[r2SCAN meta-GGA] TaSi2 (P6222), B trapped at a vacancy of Si, B next to 7 Si and 5 Ta: lowest of the three local vibrational mode energies of B (host atoms fixed) = 30 meV, energy quantum of the second-highest of the three localised boron vibrations with the host held fixed = 31 meV, highest B vibrational frequency ħω in the rigid-lattice approximation = 45 meV